Computed values

Pt3MnO8 in P2/m by HSE06 -> calculated energy gap 2.1 eV
Hg2Ag2AsI3 in P-4m2 by HSE06 -> calculated energy gap 1.1 eV
In2CuPS2 in I-4m2 by HSE06 -> calculated energy gap 1.0 eV
TaTiCrO6 in P312 by HSE06 -> calculated energy gap 3.6 eV